DFT results

Task: estimate the r2SCAN+rVV10 with HSE06 band edges result for Nb_In in AlIn3As4 [No. 215] (ordered phase of the alloy) (remark: spin-orbit coupling matters here, and is left out; less sure for a partly filled d or f shell; a charge may not be stable).
Answer: (2+/1+) double donor level above the valence band 0.15 eV and (2+/1+) double donor level below the conduction band 0.89 eV

Q: What does r²SCAN give for O_i in baddeleyite (ZrO2) (spin state with total moment 1 μB for defect charge +1 and 0 μB for defect charge 0) (remark: one charge is never the lowest (negative U); this method missed its lab check)?
A: The (1+/0) donor level above the valence band is 0.32 eV and the (1+/0) donor level below the conduction band is 3.83 eV.

Task: estimate the HSE result for Sb_Si–V_Si in zinc-blende SiGe (alloy with ordered site occupancy, spin-only moment 1 μ_B at charge state 0, 2 μ_B at charge state -1) (remark: the same atoms are lower as another defect; the spin is unsure).
Answer: (0/1-) acceptor level above the valence band 0.50 eV and (0/1-) acceptor level below the conduction band 0.59 eV

Task: estimate the DD-r2SCAN result for Fe on Ga's site next to Ge on Ga's site in beta-Ga2O3 [C2/m] (in its lowest form at each charge) (remark: its two charges lie on unlike sites or axes; not checked against measurements).
Answer: (1+/0) donor level above the valence band 4.18 eV, d(ET − EV)/dp, +1/0 level 18 meV/GPa and pressure dependence of the (+1/0) level depth below EC, d(EC − ET)/dP 27 meV/GPa